{"compound": "amorphous HfO₂ surface with an OH density of 6.7 nm⁻²", "system": "reaction O-[C3H9Si]* + Hf(OiPr)4 → O-Hf(OiPr)3* + [C3H9Si]OiPr (Hf(OiPr)4 = tetraisopropoxohafnium) at a full inhibitor layer of (dimethylamino)trimethylsilane (bound by SiMe3(NMe2) + H* → SiC3H9* + C2H7N; 2.5 per nm²), cell footprint 1.19 nm², gas pressure set to 10 Pa", "method": "transition-state theory on r2SCAN+rVV10", "remark": "not checked against measurements; crowded by its periodic images; one patch of a glass that a learned potential made; with estimated vibrations", "log10 of the net turnover frequency in s⁻¹ at 150 °C, neglecting competing reactions": -9.9, "log10 of the net turnover frequency in s⁻¹ at 250 °C, neglecting competing reactions": -9.5, "log10 of the net turnover frequency in s⁻¹ at 350 °C, neglecting competing reactions": -9.2}